When a Ga atom (bonded to 4 O at 1.81 to 1.95 Å) in non-crystalline In-Ga oxide of metal composition In:Ga = 2:1 (defect-free, melt-quenched sample 3) is calculated with HSE06 on r2SCAN geometries (remark: such values missed their lab check; a learned potential made the glass), the quadrupole coupling C_Q of ⁷¹Ga is -11.1 MHz.